Computed values

Within optB88-vdW, rhombohedral Pd<sub>2</sub>Te<sub>3</sub> (11-20) (R-3m) (6.0 Å film) (remark: doubtful: it includes the strain energy of another functional's geometry) is found to have a specific surface energy of 0.72 J m⁻².

monoclinic ordered CdSe<sub>0.5</sub>Te<sub>0.5</sub> (010) (Cm) (4.5 Å film) was studied in PET-MAD-S 1.6+D3(BJ) (machine-learned potential), where its specific surface energy equals 0.34 J m⁻².